Simulation summary

Crystal	Space group	Case	Theory	Result
Pt₃PdGe₂Si₂	Pm	+1.5% (010) biaxial strain	LDA	electronic DOS in a window of about ±0.2 eV centered on the Fermi energy 0.262 states/eV per atom; energy difference ΔE with respect to the unstrained lattice 4.594 meV per atom; direction-averaged in-plane stress σ_ip (positive for tension) 3.238 GPa
lutetium ruthenium boride (LuRuB)	P6̄2m	-	r2SCAN	electronic DOS in a window of about ±0.2 eV centered on the Fermi energy 0.728 states/eV per atom